Calculated properties

| compound | symmetry | system | theory | result |
|---|---|---|---|---|
| cubic perovskite CsHgF3 | Pm-3m | - | HSE06+D3(BJ) | calculated band gap 2.45 eV |
| GaAl7N8 | P3m1 | - | LDA | electron effective mass m* 0.33 m₀ |
| CdI2-type magnesium diiodide | - | (0001) in-plane biaxial strain of +1.2% | vdW-DF2 | calculated smallest direct gap 3.079 eV |
| SbTaSe4 | P-6m2, no. 187 | - | rev-vdW-DF2 | atomic volume 24.8 Å³ per atom |